Computed values

PBEsol ΔSCF on HSE06 geometries run on Al2O3/Si(001) interface, Al atom (bonded to 5 O at 1.79 to 2.05 Å; 2.1 Å from the defect's centre; 2.0 Å into the amorphous Al2O3 from the interface) at an O vacancy (charge +2; 2.8 Å into the amorphous Al2O3 from the interface) in a stack (remark: atoms' shifts narrowly missed their lab check; one small model of the interface; includes a wider rearrangement of the stack; a final state kept from drawing electrons into an empty level; the frozen core made Al's shifts 12% off in test molecules) finished: Al 2p core-level shift relative to the same atom in the defect-free structure = 1.10 eV, initial-state component of the Al 2p CLS vs. the same atom in the defect-free cell = 1.26 eV, final-state term of ΔE_B(Al 2p) relative to the same atom in the defect-free model = -0.16 eV